Calculated properties

r2SCAN shifted to the HSE06 gap gives Pm2P3N7 [C2/c] a refractive index at 589 nm (at 32° from a) of 2.22, a refractive index at 589 nm (at 11° from c) of 2.27 and a refractive index at 589 nm (along b) of 2.32.

r2SCAN+rVV10 shifted to the HSE06 gap gives TbH2Br [R-3m] a refractive index at 589 nm (across c) of 2.49 and a refractive index at 589 nm (along c) of 2.24.